orthorhombic Cu₅Zn₅Zr₂ (#47) / DFT (r2SCAN) / average Bader volume of Zr: 15.8 Å^3 / average Bader volume of Cu: 13.9 Å^3 / average Bader volume of Zn: 14.2 Å^3